Simulation summary

dissociation of adsorbed MoO2F2 into adsorbed MoOF2 and O on Al-precovered Mo(110) (14.3 Al atoms per nm²), A = 1.12 nm² by rev-vdW-DF2 => Mo-O distance in the transition state (breaking bond) 3.12 Å, magnitude of the transition state's imaginary frequency (rigid slab) 90 cm-1, net Bader charge on the adsorbate in the transition state -4.00 e, zero-point correction to the forward barrier -0.01 eV
the reaction MoO2Br2* → MoOBr2* + O* on Si-terminated tetragonal MoSi2(112) precovered with 5.6 I per nm², 1.24 nm² cell by rev-vdW-DF2 (remark: the barrier may be too high, as the path starts above the reactants' lowest state; the surface itself rearranges; the layer rearranges into a higher form than its reference, and a lower one may exist; the search may have missed a lower arrangement of the layer) => Mo-O distance in the transition state (breaking bond) 2.74 Å, magnitude of the transition state's imaginary frequency (rigid slab) 177 cm-1, net Bader charge on the adsorbate in the transition state -3.01 e, zero-point correction to the forward barrier -0.02 eV